{"formula": "[Bi(C2H4NO2)(OH)(H2O)3]⁺ cation in water", "case": "pentagonal pyramidal, singlet, ligand bound by 1 amine N and 1 carboxyl O; ligand, in any protonation state: glycinate", "xc": "B3LYP-D4/C-PCM with no outer waters", "internuclear distance between the most positively charged H and the O bonded to it [Å]": 0.972, "zero-point energy [kJ/mol]": 403.0, "coordination number of Bi": 6}
{"formula": "uncharged aqueous species [CrO2(C2O4)(H2O)]", "case": "distorted trigonal bipyramidal, singlet, ligand bound by 2 carboxyl O; ligand, in any protonation state: oxalate", "xc": "B3LYP-D4/C-PCM with no outer waters", "internuclear distance between the most positively charged H and the O bonded to it [Å]": 0.976, "zero-point energy [kJ/mol]": 157.4, "coordination number of Cr": 5}
{"formula": "[Ru(HO2)3(H2O)3]⁺ cation in water", "case": "distorted octahedral, singlet, ligand bound by 3 O, protonated at O ×3; ligand, in any protonation state: peroxide", "xc": "B3LYP-D4/C-PCM with no outer waters", "remark": "a structure keeps a stray imaginary mode", "internuclear distance between the most positively charged H and the O bonded to it [Å]": 0.974, "zero-point energy [kJ/mol]": 338.6, "coordination number of Ru": 6}
{"formula": "aqueous species WCl(OH)5²⁻", "case": "octahedral, triplet", "xc": "B3LYP-D4/C-PCM with no outer waters", "internuclear distance between the most positively charged H and the O bonded to it [Å]": 0.969, "zero-point energy [kJ/mol]": 168.7, "coordination number of W": 6}
{"formula": "[Co(H3SiO4)(OH)(H2O)4]⁺ cation in water", "case": "octahedral, singlet, ligand bound by 1 O, protonated at O ×3; ligand, in any protonation state: silicate", "xc": "B3LYP-D4/C-PCM with no outer waters", "internuclear distance between the most positively charged H and the O bonded to it [Å]": 0.974, "zero-point energy [kJ/mol]": 436.6, "coordination number of Co": 6}
{"formula": "aqueous species Zn(NO3)3(H2O)3⁻", "case": "octahedral, singlet, ligand bound by 3 O; ligand, in any protonation state: nitrate", "xc": "B3LYP-D4/C-PCM with no outer waters", "internuclear distance between the most positively charged H and the O bonded to it [Å]": 0.971, "zero-point energy [kJ/mol]": 321.9, "coordination number of Zn": 6}
{"formula": "aqueous species Ga(C6H8N3O2)(H2O)3²⁺", "case": "octahedral, singlet, ligand bound by 1 amine N, 1 carboxyl O and 1 ring N, protonated at ring N; ligand, in any protonation state: L-histidinate", "xc": "B3LYP-D4/C-PCM with no outer waters", "internuclear distance between the most positively charged H and the O bonded to it [Å]": 0.974, "zero-point energy [kJ/mol]": 603.2, "coordination number of Ga": 6}